Ga_Co in Heusler TaCo2Al (1/16 substitution) was studied in DFT (r2SCAN), where its lattice parameter a equals 5.948 angstrom, its average distance from the impurity site to the 8 nearest atoms equals 2.636 angstrom and its relative variation of the volume per atom equals 1.380 %. Within r2SCAN0, HfTiSnS6 [Cm] is found to have an E_onset (α = 10 μm⁻¹) of 2.986 eV, a reflectance at 589 nm of 24.68 %, a n at 589 nm of 2.974, an imaginary refractive index (589 nm) of 0.000, a n at 193 nm of 2.262 and an imaginary refractive index (193 nm) of 1.487.